DFT results

[r2SCAN+U] nickel metaphosphate (C2/c, no. 15), at 600 K: a-axis lattice thermal conductivity of a single 100 nm grain = 1.4 W/m·K, phonon thermal conductivity in the b direction inside one 100 nm grain = 1.6 W/m·K, single-grain lattice thermal conductivity κ_l (c axis, 100 nm grain) = 1.4 W/m·K
[r2SCAN+rVV10] Ba3Sr2CaTe6 (C2/m, no. 12), at 300 K: a-axis lattice thermal conductivity of a single 100 nm grain = 3.0 W/m·K, phonon thermal conductivity in the b direction inside one 100 nm grain = 3.3 W/m·K, single-grain lattice thermal conductivity κ_l (c axis, 100 nm grain) = 3.2 W/m·K
[r2SCAN+U] Mn2(SO4)(OH)2 (C2/c, no. 15), at 300 K: a-axis lattice thermal conductivity of a single 100 nm grain = 1.8 W/m·K, phonon thermal conductivity in the b direction inside one 100 nm grain = 1.8 W/m·K, single-grain lattice thermal conductivity κ_l (c axis, 100 nm grain) = 1.7 W/m·K
[r2SCAN+U] Mg30MnFeO32 (Pmmm, no. 47), at 600 K: a-axis lattice thermal conductivity of a single 100 nm grain = 8.5 W/m·K, phonon thermal conductivity in the b direction inside one 100 nm grain = 8.2 W/m·K, single-grain lattice thermal conductivity κ_l (c axis, 100 nm grain) = 8.1 W/m·K
[r2SCAN+U] Ni2Si(P2O7)2 (C2/c), at 600 K: a-axis lattice thermal conductivity of a single 100 nm grain = 1.8 W/m·K, phonon thermal conductivity in the b direction inside one 100 nm grain = 1.8 W/m·K, single-grain lattice thermal conductivity κ_l (c axis, 100 nm grain) = 1.9 W/m·K
[r2SCAN+U] olivine iron phosphate (Pnma, no. 62), at 600 K: a-axis lattice thermal conductivity of a single 100 nm grain = 3.0 W/m·K, phonon thermal conductivity in the b direction inside one 100 nm grain = 3.3 W/m·K, single-grain lattice thermal conductivity κ_l (c axis, 100 nm grain) = 3.1 W/m·K
[r2SCAN+U] nickel metasilicate (C2/c, no. 15), at 600 K: a-axis lattice thermal conductivity of a single 100 nm grain = 2.3 W/m·K, phonon thermal conductivity in the b direction inside one 100 nm grain = 1.9 W/m·K, single-grain lattice thermal conductivity κ_l (c axis, 100 nm grain) = 4.1 W/m·K
[DFT (r2SCAN)] Ba2AlRuO6 (R-3m), at 300 K: a-axis lattice thermal conductivity of a single 100 nm grain = 3.4 W/m·K, phonon thermal conductivity in the b direction inside one 100 nm grain = 3.4 W/m·K, single-grain lattice thermal conductivity κ_l (c axis, 100 nm grain) = 4.3 W/m·K
[r2SCAN+U] Sr3NiPtO6 (R-3c, no. 167), at 300 K: a-axis lattice thermal conductivity of a single 100 nm grain = 2.2 W/m·K, phonon thermal conductivity in the b direction inside one 100 nm grain = 2.2 W/m·K, single-grain lattice thermal conductivity κ_l (c axis, 100 nm grain) = 3.0 W/m·K
[r2SCAN+rVV10] ZnSnSbP (I212121, no. 24), at 300 K: a-axis lattice thermal conductivity of a single 100 nm grain = 5.7 W/m·K, phonon thermal conductivity in the b direction inside one 100 nm grain = 6.1 W/m·K, single-grain lattice thermal conductivity κ_l (c axis, 100 nm grain) = 4.2 W/m·K
[r2SCAN+rVV10] KNaSe (Pnma), at 300 K: a-axis lattice thermal conductivity of a single 100 nm grain = 1.3 W/m·K, phonon thermal conductivity in the b direction inside one 100 nm grain = 1.8 W/m·K, single-grain lattice thermal conductivity κ_l (c axis, 100 nm grain) = 1.4 W/m·K
[DFT (r2SCAN)] BaHfN2 (P4/nmm, no. 129), at 300 K: a-axis lattice thermal conductivity of a single 100 nm grain = 5.8 W/m·K, phonon thermal conductivity in the b direction inside one 100 nm grain = 5.8 W/m·K, single-grain lattice thermal conductivity κ_l (c axis, 100 nm grain) = 3.1 W/m·K
[r2SCAN+rVV10] MgMnTe2 (P-4m2), at 300 K: a-axis lattice thermal conductivity of a single 100 nm grain = 4.2 W/m·K, phonon thermal conductivity in the b direction inside one 100 nm grain = 4.2 W/m·K, single-grain lattice thermal conductivity κ_l (c axis, 100 nm grain) = 3.9 W/m·K
[DFT (r2SCAN)] Sr3MoO6 (R-3, no. 148), at 600 K: a-axis lattice thermal conductivity of a single 100 nm grain = 2.2 W/m·K, phonon thermal conductivity in the b direction inside one 100 nm grain = 2.2 W/m·K, single-grain lattice thermal conductivity κ_l (c axis, 100 nm grain) = 1.8 W/m·K
[r2SCAN+U] AgFeV2O7 (P-1), at 300 K: a-axis lattice thermal conductivity of a single 100 nm grain = 1.6 W/m·K, phonon thermal conductivity in the b direction inside one 100 nm grain = 1.5 W/m·K, single-grain lattice thermal conductivity κ_l (c axis, 100 nm grain) = 1.6 W/m·K
[DFT (r2SCAN)] TbPS (Pnma, no. 62), at 300 K: a-axis lattice thermal conductivity of a single 100 nm grain = 4.9 W/m·K, phonon thermal conductivity in the b direction inside one 100 nm grain = 6.2 W/m·K, single-grain lattice thermal conductivity κ_l (c axis, 100 nm grain) = 2.0 W/m·K
[r2SCAN+rVV10] Ag2MgGeSe4 (I-4, no. 82), at 300 K: a-axis lattice thermal conductivity of a single 100 nm grain = 0.41 W/m·K, phonon thermal conductivity in the b direction inside one 100 nm grain = 0.41 W/m·K, single-grain lattice thermal conductivity κ_l (c axis, 100 nm grain) = 0.36 W/m·K
[DFT (r2SCAN)] SrAl2SiO3N2 (P212121, no. 19), at 600 K: a-axis lattice thermal conductivity of a single 100 nm grain = 2.0 W/m·K, phonon thermal conductivity in the b direction inside one 100 nm grain = 2.1 W/m·K, single-grain lattice thermal conductivity κ_l (c axis, 100 nm grain) = 1.7 W/m·K
[DFT (r2SCAN)] double perovskite LiLa2SbO6, at 300 K: a-axis lattice thermal conductivity of a single 100 nm grain = 2.2 W/m·K, phonon thermal conductivity in the b direction inside one 100 nm grain = 1.6 W/m·K, single-grain lattice thermal conductivity κ_l (c axis, 100 nm grain) = 2.1 W/m·K
[r2SCAN+U] MgCrBO4 (Pnma, no. 62), at 600 K: a-axis lattice thermal conductivity of a single 100 nm grain = 4.0 W/m·K, phonon thermal conductivity in the b direction inside one 100 nm grain = 8.8 W/m·K, single-grain lattice thermal conductivity κ_l (c axis, 100 nm grain) = 9.2 W/m·K
[r2SCAN+U] CrIrF6 (R-3, no. 148), at 300 K: a-axis lattice thermal conductivity of a single 100 nm grain = 9.5 W/m·K, phonon thermal conductivity in the b direction inside one 100 nm grain = 9.5 W/m·K, single-grain lattice thermal conductivity κ_l (c axis, 100 nm grain) = 13 W/m·K
[r2SCAN+U] BaMn(SeO4)2 (R-3, no. 148), at 600 K: a-axis lattice thermal conductivity of a single 100 nm grain = 1.1 W/m·K, phonon thermal conductivity in the b direction inside one 100 nm grain = 1.1 W/m·K, single-grain lattice thermal conductivity κ_l (c axis, 100 nm grain) = 0.91 W/m·K
[DFT (r2SCAN)] Ce3AgGeS7 (P63, no. 173), at 600 K: a-axis lattice thermal conductivity of a single 100 nm grain = 0.67 W/m·K, phonon thermal conductivity in the b direction inside one 100 nm grain = 0.67 W/m·K, single-grain lattice thermal conductivity κ_l (c axis, 100 nm grain) = 1.2 W/m·K
[DFT (r2SCAN)] ScP5 (P21/m, no. 11), at 600 K: a-axis lattice thermal conductivity of a single 100 nm grain = 2.8 W/m·K, phonon thermal conductivity in the b direction inside one 100 nm grain = 4.2 W/m·K, single-grain lattice thermal conductivity κ_l (c axis, 100 nm grain) = 4.1 W/m·K
[DFT (r2SCAN)] MnV3S8 (P63mc, no. 186), at 300 K: a-axis lattice thermal conductivity of a single 100 nm grain = 2.6 W/m·K, phonon thermal conductivity in the b direction inside one 100 nm grain = 2.6 W/m·K, single-grain lattice thermal conductivity κ_l (c axis, 100 nm grain) = 2.2 W/m·K
[DFT (r2SCAN)] SrAuF6 (P-1, no. 2), at 300 K: a-axis lattice thermal conductivity of a single 100 nm grain = 1.7 W/m·K, phonon thermal conductivity in the b direction inside one 100 nm grain = 1.4 W/m·K, single-grain lattice thermal conductivity κ_l (c axis, 100 nm grain) = 1.6 W/m·K
[DFT (r2SCAN)] ordered BeTe0.75Se0.25 (P-4m2, no. 115), at 300 K: a-axis lattice thermal conductivity of a single 100 nm grain = 19 W/m·K, phonon thermal conductivity in the b direction inside one 100 nm grain = 19 W/m·K, single-grain lattice thermal conductivity κ_l (c axis, 100 nm grain) = 11 W/m·K
[DFT (r2SCAN)] SrIr2P2 (P3221), at 300 K: a-axis lattice thermal conductivity of a single 100 nm grain = 3.0 W/m·K, phonon thermal conductivity in the b direction inside one 100 nm grain = 3.0 W/m·K, single-grain lattice thermal conductivity κ_l (c axis, 100 nm grain) = 5.5 W/m·K
[DFT (r2SCAN)] Cu2FeSn3S8 (R-3m, no. 166), at 600 K: a-axis lattice thermal conductivity of a single 100 nm grain = 1.4 W/m·K, phonon thermal conductivity in the b direction inside one 100 nm grain = 1.4 W/m·K, single-grain lattice thermal conductivity κ_l (c axis, 100 nm grain) = 0.93 W/m·K
[r2SCAN+rVV10] TlErP2Se6 (P21, no. 4), at 300 K: a-axis lattice thermal conductivity of a single 100 nm grain = 0.59 W/m·K, phonon thermal conductivity in the b direction inside one 100 nm grain = 0.62 W/m·K, single-grain lattice thermal conductivity κ_l (c axis, 100 nm grain) = 0.32 W/m·K
[DFT (r2SCAN)] SrScO(AsO4) (C2/c, no. 15), at 300 K: a-axis lattice thermal conductivity of a single 100 nm grain = 2.5 W/m·K, phonon thermal conductivity in the b direction inside one 100 nm grain = 2.0 W/m·K, single-grain lattice thermal conductivity κ_l (c axis, 100 nm grain) = 2.3 W/m·K
[r2SCAN+U] BaCo3(P2O7)2 (P21/c, no. 14), at 600 K: a-axis lattice thermal conductivity of a single 100 nm grain = 1.5 W/m·K, phonon thermal conductivity in the b direction inside one 100 nm grain = 1.2 W/m·K, single-grain lattice thermal conductivity κ_l (c axis, 100 nm grain) = 1.5 W/m·K